DFT results

AuCd (space group P4/mmm)
functional: PBEsol
DOS within ~0.2 eV of E$_F$: 0.247 states/eV per atom
Fermi velocity averaged over the Fermi surface: 15.22 10⁵ m/s
direction-averaged Drude plasma frequency: 9.046 eV
basal-plane Drude plasma energy ħω_p: 9.044 eV
ħω_p,c: 9.049 eV
product of resistivity and electron mean free path, averaged over directions: 9.112 10⁻¹⁶ Ω m²

Sc$_2$Pt$_4$Cu$_2$B (space group I4/mmm)
functional: MS1
DOS within ~0.2 eV of E$_F$: 0.487 states/eV per atom